Ru₆CuIr₂Co₆ (Cm, #8) by PET-OMat-S (machine-learned potential) (remark: not the ground state) => shear modulus (VRH average) 129.2 GPa, aggregate Young's modulus Y (VRH) 321.7 GPa, highest Γ-point phonon frequency of the simulation cell 242.7 cm^-1, ΔH_mix relative to Ru₂IrCo₂ (R3m) and Ru₂CuCo₂ (R3m) 3.955 meV per atom, Voigt-Reuss-Hill Poisson ratio ν_VRH 0.245, polycrystalline longitudinal sound velocity 5.582 km/s
TaNbP₂ (Pc, #7) by SevenNet-l3i5+D3(BJ) (machine-learned potential) => shear modulus (VRH average) 105.3 GPa, aggregate Young's modulus Y (VRH) 268.8 GPa, Voigt-Reuss-Hill Poisson ratio ν_VRH 0.276
Sc₄InAl₂N₇ (R3̄m, #166) by MACE-MPA-0 (machine-learned potential) => shear modulus (VRH average) 118.1 GPa, aggregate Young's modulus Y (VRH) 296.1 GPa, elastic stiffness coefficient c11 392.7 GPa, elastic stiffness coefficient c12 142.8 GPa, elastic stiffness coefficient c13 87.90 GPa, elastic stiffness coefficient c33 385.1 GPa
Y2S2Se (Immm) by DFT (PBEsol) => shear modulus (VRH average) 26.13 GPa, aggregate Young's modulus Y (VRH) 67.49 GPa, Voigt-Reuss-Hill Poisson ratio ν_VRH 0.292, polycrystalline longitudinal sound velocity 4.719 km/s, shear sound speed (polycrystalline) 2.559 km/s
Mg₄ZnSTeSe₃ (P1, #1) by SevenNet-l3i5 (machine-learned potential) => shear modulus (VRH average) 16.42 GPa, aggregate Young's modulus Y (VRH) 43.88 GPa, highest Γ-point phonon frequency of the simulation cell 309.3 cm^-1, ΔH_mix relative to Mg₄ZnSSe₄ (P1) and Mg₄ZnSTe₄ (P1) 13.48 meV per atom, Voigt-Reuss-Hill Poisson ratio ν_VRH 0.336, polycrystalline longitudinal sound velocity 4.379 km/s
Pb₄CdSTe₄ (R3̄m, #166) by PET-OMAD-S (machine-learned potential) => shear modulus (VRH average) 16.66 GPa, aggregate Young's modulus Y (VRH) 44.46 GPa, elastic stiffness coefficient c11 64.34 GPa, elastic stiffness coefficient c12 31.06 GPa, elastic stiffness coefficient c13 38.35 GPa, elastic stiffness coefficient c33 58.39 GPa
MoCo2 (P63/mmc) by EAM (force field) => shear modulus (VRH average) 59.49 GPa, aggregate Young's modulus Y (VRH) 160.2 GPa, elastic stiffness coefficient c11 273.3 GPa, elastic stiffness coefficient c12 133.4 GPa, elastic stiffness coefficient c13 121.4 GPa, elastic stiffness coefficient c33 269.8 GPa
GdLuTi₄Ir₄ (Cmmm, #65) by SevenNet-0 (machine-learned potential) (remark: doubtful: it relaxed to a cell whose proportions differ from the given one's by over 8%) => shear modulus (VRH average) 32.63 GPa, aggregate Young's modulus Y (VRH) 90.87 GPa, highest Γ-point phonon frequency of the simulation cell 312.9 cm^-1, ΔH_mix relative to GdTi₂Ir₂ (I4/mmm) and LuTi₂Ir₂ (I4/mmm) 0.815 meV per atom, Voigt-Reuss-Hill Poisson ratio ν_VRH 0.393, polycrystalline longitudinal sound velocity 4.039 km/s
YCuHf₂N₄ (Cmcm, #63) by DFT (PBEsol) => shear modulus (VRH average) 133.4 GPa, aggregate Young's modulus Y (VRH) 331.8 GPa, highest Γ-point phonon frequency of the simulation cell 742.5 cm^-1, Voigt-Reuss-Hill Poisson ratio ν_VRH 0.244, polycrystalline longitudinal sound velocity 6.287 km/s, shear sound speed (polycrystalline) 3.661 km/s
In₅GaSe₃S₃ (P3m1, #156) by MACE-MPA-0+D3(BJ) (machine-learned potential) => shear modulus (VRH average) 17.53 GPa, aggregate Young's modulus Y (VRH) 43.75 GPa, elastic stiffness coefficient c11 78.32 GPa, elastic stiffness coefficient c12 28.61 GPa, elastic stiffness coefficient c13 7.94 GPa, elastic stiffness coefficient c33 38.68 GPa
Ca₂Pd₆Ge₃ (P6̄2m, #189) by PET-OMAD-S (machine-learned potential) => shear modulus (VRH average) 32.66 GPa, aggregate Young's modulus Y (VRH) 88.88 GPa, elastic stiffness coefficient c11 139.5 GPa, elastic stiffness coefficient c12 91.62 GPa, elastic stiffness coefficient c13 83.81 GPa, elastic stiffness coefficient c33 161.5 GPa
Sn₃S₄Se₂ (C2/m, #12) by SevenNet-l3i5+D3(BJ) (machine-learned potential) => shear modulus (VRH average) 17.47 GPa, aggregate Young's modulus Y (VRH) 44.43 GPa, Voigt-Reuss-Hill Poisson ratio ν_VRH 0.272
K₃NaH₄ (Pm3̄m, #221) by DFT (PBEsol) => shear modulus (VRH average) 12.54 GPa, aggregate Young's modulus Y (VRH) 30.13 GPa, Voigt-Reuss-Hill Poisson ratio ν_VRH 0.201, polycrystalline longitudinal sound velocity 4.726 km/s, shear sound speed (polycrystalline) 2.891 km/s, Debye temperature from elastic constants 350.3 K
Sc2Nb2Fe2Si3Ge (Cm) by MACE-MPA-0 (machine-learned potential) => shear modulus (VRH average) 72.29 GPa, aggregate Young's modulus Y (VRH) 186.4 GPa, highest Γ-point phonon frequency of the simulation cell 410.2 cm^-1, ΔH_mix relative to ScNbFeSi₂ (C2/m) and ScNbFeGe₂ (C2/m) 35.01 meV per atom, Voigt-Reuss-Hill Poisson ratio ν_VRH 0.289, polycrystalline longitudinal sound velocity 6.456 km/s
CdBiSb (P3m1) by PET-OMat-S (machine-learned potential) => shear modulus (VRH average) 7.75 GPa, aggregate Young's modulus Y (VRH) 21.29 GPa, elastic stiffness coefficient c11 44.77 GPa, elastic stiffness coefficient c12 28.13 GPa, elastic stiffness coefficient c13 24.21 GPa, elastic stiffness coefficient c33 26.69 GPa
Ru2AuAl3 (P4/mmm) by SevenNet-0 (machine-learned potential) => shear modulus (VRH average) 35.69 GPa, aggregate Young's modulus Y (VRH) 98.42 GPa, elastic stiffness coefficient c11 230.3 GPa, elastic stiffness coefficient c12 118.0 GPa, elastic stiffness coefficient c13 106.2 GPa, elastic stiffness coefficient c33 143.1 GPa